Calculated properties

MnHg3Se4 (space group P-42m) by N12 => magnetization M 0.0 Bohr magnetons per atom
MgMnPt2 (space group Pmmm), at 3 GPa by DFT (r2SCAN) => magnetization M 0.0 Bohr magnetons per atom
Pt2MoS6 (space group C2/m) by rVV10 => magnetization M 0.2 Bohr magnetons per atom
Zn3Cd2CuO6 (space group R3) by DFT-PBEsol => magnetization M 0.1 Bohr magnetons per atom
Co3MgC (space group Pm-3m), on the lattice of Co3ZnC by DFT (LDA) => magnetization M 0.1 Bohr magnetons per atom
In2NiCo (space group P4/mmm) by hybrid DFT (HSE06) (remark: doubtful: the cell isn't fully relaxed) => magnetization M 0.5 Bohr magnetons per atom
Co2VTiSb2 (space group P-4m2) by TM => magnetization M 0.2 Bohr magnetons per atom
FeB-type manganese monoboride, -1% biaxial strain in the (100) plane by DFT (r2SCAN) => magnetization M 1.0 Bohr magnetons per atom [expt.: unstrained MnB (Pnma): saturation moment per atom = 0.96 μB (extrapolated to 0 K)]
MnTiBaAs2O (space group Pmmm) by DFT-PBEsol => magnetization M 0.5 Bohr magnetons per atom
Al4Ir6FeMn (space group C2/m) by HISS => magnetization M 0.8 Bohr magnetons per atom
Sn4GaZnRu6 (space group P6/mmm) by optB86b-vdW => magnetization M 0.2 Bohr magnetons per atom
MoSSe (space group P2_1/m), on the lattice of SnSSe by PBEsol+SOC => magnetization M 0.1 Bohr magnetons per atom